## dissociation of Co(CH3N(CH3)CH2CHN(CH3)CH3)* into Co* and CH3N(CH3)CH2CHN(CH3)CH3* on Si-terminated CoSi2(111)
rev-vdW-DF2 results
dTS(Co-N), breaking bond: 3.21 Å
ν‡ (magnitude of the imaginary frequency, fixed slab): 202 cm⁻¹
net charge on the adsorbate at the saddle point (Bader partitioning): -0.76 e
ΔE_ZPE‡ for the forward reaction: -0.08 eV